With SevenNet-l3i5 (machine-learned potential), we obtain for tetragonal CoNiSi<sub>2</sub> (space group P4mm) a volume per atom of 11.5 Å³/atom.